Crystal	Symmetry	Theory	Shear modulus [GPa]	Young's modulus E [GPa]	Poisson ratio	Density [g/cm^3]	Bulk modulus of elasticity [GPa]	Universal anisotropic index	lab value
Ca3AsP2	P-62m	r²SCAN+rVV10	34.8	86.3	0.24	2.89	55.5	0.07	-
FeMo2Te4	P1	r²SCAN+rVV10	17.7	46.4	0.31	7.21	41.0	4.3	-
Ag7CoF12	P-1	r²SCAN+U	12.4	34.5	0.39	6.22	45.5	2.8	-
half-Heusler ScPtSb	-	r2SCAN meta-GGA	60.3	156	0.29	9.38	124	0.12	-
chalcopyrite copper aluminum selenide	-	r2SCAN meta-GGA	31.5	82.5	0.31	4.77	72.0	0.77	density = 4.7 g/cm³ (chalcopyrite), bulk modulus = 84 GPa (chalcopyrite)
CaRh4Bi12 intermetallic	Im-3	r²SCAN+rVV10	35.4	92.7	0.31	10.7	81.2	0.61	-
BaMgPdSn2 intermetallic	P4/nmm	r2SCAN meta-GGA	30.3	77.1	0.27	6.29	56.0	0.28	-
Mg2Pd4SnBi intermetallic	R-3m	r2SCAN meta-GGA	29.4	80.8	0.38	9.48	108	2.0	-
Sr3Ca12Y	P4/mmm	r2SCAN meta-GGA	8.1	21.0	0.30	1.93	17.3	2.9	-
FeRh5 intermetallic	Cmmm	r2SCAN meta-GGA	134	341	0.28	11.7	255	0.51	-
Y4RhGa12 intermetallic	Im-3m	r2SCAN meta-GGA	58.3	144	0.23	6.86	89.0	0.00	-
yttrium rhodium selenide (Y4RhSe3)	Cmmm	r2SCAN meta-GGA	37.6	96.0	0.28	5.94	71.5	0.54	-
Ca5Ni17Ge8	Amm2	r2SCAN meta-GGA	52.9	138	0.31	6.64	119	0.31	-
iron chromium selenide (FeCrSe4)	C2/m	r²SCAN+rVV10	16.6	43.7	0.31	5.86	33.8	3.1	-
BaMoO3	C2221	r²SCAN+U	47.9	124	0.29	6.48	95.7	0.24	BaMoO3 (cubic perovskite, Pm-3m): shear modulus = 94 GPa, density = 7.08 g/cm³ (theoretical density)
La4RuSn2 intermetallic	C2/m	r2SCAN meta-GGA	19.8	52.9	0.33	6.86	51.6	0.96	-
indium molybdenum selenide (InMo3Se3)	P63/m	r²SCAN+rVV10	24.8	63.0	0.27	6.92	34.8	3.7	-
Ag4TiTe4	I-42m	r²SCAN+rVV10	12.3	33.9	0.37	6.35	45.2	0.34	-
ZnGa2Te2S2	P1	r²SCAN+rVV10	26.3	65.9	0.25	4.92	43.6	1.3	-
ScVO2(SeO3)2	P21/c	r2SCAN meta-GGA	29.7	70.5	0.19	3.89	37.3	0.28	density = 3.938 g/cm³ (α, calculated from X-ray cell)
barium niobium arsenide (BaNb2As2)	I4/mmm	r2SCAN meta-GGA	38.6	99.8	0.29	6.64	79.0	1.1	-
SrZnIn2Sn intermetallic	I4mm	r2SCAN meta-GGA	19.4	51.1	0.32	6.26	46.1	0.54	-
SrCuAu4Zn2 intermetallic	R-3m	r2SCAN meta-GGA	23.2	63.7	0.37	11.6	79.6	2.6	-
CoPt3 intermetallic	P4/mmm	r2SCAN meta-GGA	96.8	257	0.33	18.7	252	0.66	-